With r2SCAN, we obtain for an O atom (bonded to 2 Ga and 2 Zn at 1.90 to 2.06 Å) in amorphous In-Ga-Zn oxide (In:Ga:Zn = 1:3:2) (defect-free, quenched sample 1) (remark: such values missed their lab check; a learned potential made the glass) a nuclear quadrupole coupling constant C_Q of ¹⁷O of 3.37 MHz and a quadrupole asymmetry parameter η of 0.52.

Calculations on Br atom transfer from adsorbed AlBrI to the Al-terminated Al$_3$Ti(110) surface, leaving AlI* with r2SCAN+rVV10//rev-vdW-DF2 (remark: this method puts whole depositions too far uphill) yield a reaction energy with each species adsorbed separately of 0.36 eV.

Calculations on interstitial carbon at the coincidence boundary between the (110) face of tetragonal MoSi$_2$ and the N-terminated TiN(111) surface (area per solute 0.71 nm², supercell with 4:9 surface cells, rotation angle 0.1°, in-plane strains in TiN of 0.9% and 0.6%) with PBEsol (remark: not checked against measurements; an idealized interface, with no sites tried inside the TiN) yield an energy of the solute at its most stable segregation site minus that at an interstitial site in bulk MoSi$_2$ of -3.11 eV.

With HSE06, we obtain for a Si dangling bond (backed by three Si, a centre of the Pb family) near the interface of SiO2 on Si(001) under 1.5% biaxial tension (0.9 Å from interface 1 on the Si side) (remark: one site in one model; this method failed its lab check) a vertical (Franck–Condon) transition level from charge state 0 to -1, above E$_V$ of Si of 1.21 eV, a structural relaxation energy after vertical charging, q = 0 to q = -1 of 0.41 eV, a vertical (Franck–Condon) transition level from charge state -1 to 0, above E$_V$ of Si of 0.32 eV, a structural relaxation energy after vertical charging, q = -1 to q = 0 of 0.47 eV and a mass-weighted displacement ΔQ between charge states 0 and -1 of 3.0 amu^½ Å.

Calculations on the reaction 3 Rh(CH2CHCH2)(CO)2(g) + 4/3 Si3H8(g) → Rh3Si4(s) + 3 CH3CHCH2(g) + 6 CO(g) + 23/6 H2(g) with r2SCAN+rVV10//rev-vdW-DF2 (remark: this method missed its lab check, putting depositions too far uphill) yield an electronic energy of reaction of -4.05 eV, a ΔG$_{rxn}$ (200 °C, each gas at 1 bar) of -9.16 eV, a ΔG$_{rxn}$ (300 °C, each gas at 1 bar) of -10.16 eV and a ΔG$_{rxn}$ (400 °C, each gas at 1 bar) of -11.16 eV.

With rev-vdW-DF2, we obtain for Cu(acac)2 adsorbed on Al-terminated θ-CuAl2(001) precovered with 3.8 CH3 per nm² (1.83 nm² cell, acac: acetylacetonate) (remark: the surface itself rearranges; it may split as it lands; the search may have missed a lower arrangement of the layer) a work-function difference between the surface with and without the adsorbate of -0.75 eV and a maximum harmonic vibrational wavenumber of the adsorbate of 3090 cm-1.

With r2SCAN+rVV10, we obtain for the etch step (*Si)2(*SiCl)SiCl + Cl(g) → (*Si)2SiCl2 + *SiCl• (Cl• breaking the Si-Si dimer bond) on Si(100)-(2×1), with one Cl on each dimer atom (1.18 nm² cell) (remark: this method missed its lab check on barriers; no saddle was found; semilocal DFT tends to lower or remove radicals' barriers) an activation barrier from the start of the path of 0.00 eV.

Calculations on gaseous AlMe3(CO) (name: carbonyltrimethylaluminium) with ωB97M-V without VV10//ωB97X-D3(BJ) yield a molecular dipole moment of 1.81 D.

Calculations on an extra K atom in amorphous Al2SiO5 (charge +1, Fermi level at mid-gap, mean over cells' lowest sites) with PBEsol on r2SCAN geometries (remark: not checked against measurements; a learned potential made the glass) yield a formation energy with μ_K = E(bulk K) of -2.26 eV and a solution energy relative to a free potassium atom of -3.19 eV.

Calculations on N trapped at a vacancy of Al in RhAl in Pm-3m (N next to 4 Al and 1 Rh, one Rh atom moved from its own site to a site of Al, including the vacancy's formation, N taken from N2 gas, removed Al referred to the pure element) with PBEsol on rescaled r2SCAN geometries (remark: not checked against measurements) yield a solution energy without ZPE correction of 4.52 eV and a zero-point-corrected dissolution energy (zero-point term from r²SCAN) of 4.54 eV.

With r2SCAN-D4/SMD//B3LYP-D4 with no outer waters, we obtain for the equilibrium in water between reactants [TaF(OH)$_5$]⁻ + HF and products [TaF$_2$(OH)$_4$]⁻ + H$_2$O (remark: not checked against measurements, and ωB97M-V/SMD's mean absolute error on binding constants is 8.1 log units) a decadic logarithm of K$_{eq}$ at 25 °C of 10.7.

With rev-vdW-DF2, we obtain for SiF$_2$(ads) on TiSi$_2$(111) (C54 phase, Si termination) with a precoverage of 17.6 Si/nm² (cell cross-section 1.36 nm^2) (remark: this method missed its lab check on clean surfaces; the surface itself rearranges; the layer rearranges into a lower form than its reference; the layer has a lower arrangement that the search missed; the search may have missed a lower arrangement of the layer) an adsorption energy E$_{ads}$ (negative = bound) of -2.58 eV and a shift in adsorption energy vs. the clean surface (positive if weaker) of -0.91 eV.